DFT results

r2SCAN meta-GGA predicts that Ba3SrO3 (space group C2/m) has a heat of formation of -2.38 eV per atom. r2SCAN meta-GGA predicts that Sc2Fe3Si3 (space group C2/m) has a heat of formation of -0.54 eV per atom. r²SCAN+rVV10 predicts that ordered CuSe0.2S0.8 (space group P-3m1) has a heat of formation of -0.26 eV per atom. r2SCAN meta-GGA predicts that Y7Ge (space group C2/m) has a heat of formation of -0.26 eV per atom.